## (11-20) surface of wurtzite (P63mc) GaN, at a water chemical potential of -1.5 eV relative to the isolated molecule at 0 K, lowest termination found
r2SCAN+rVV10 results
remark: this method missed its lab check
E_surf: 1.34 J/m2